First-principles data

At the HSE06-D3(BJ)//r2SCAN+rVV10 level, the etch step CF3I(g) → CF3 (on 1 Si) + I (on 1 Si) (CF3I breaking its C-I bond) on clean Si(100)-p(2×2) surface with buckled dimers (in-plane cell area of 1.18 nm²) (remark: not checked against measurements) shows an intrinsic activation barrier (referenced to the adsorbed reactants) of 0.37 eV, a saddle-point energy relative to the separated-reactant asymptote of -0.34 eV and an E_a (reverse) of 3.09 eV.
At the HSE06-D3(BJ)//r2SCAN+rVV10 level, the reaction GeH2* → Ge* + H2(g) (elimination from an adsorbed fragment; the group's H leaves with one of its own H atoms) bridging neighbouring atoms of two dimers in one row (Ge and Ge) on otherwise H-terminated Ge(001)-(2×1) (surface supercell of 2.56 nm²) (remark: not checked against measurements) shows a reaction barrier of 1.66 eV and a backward barrier from the adsorbed products of 1.12 eV.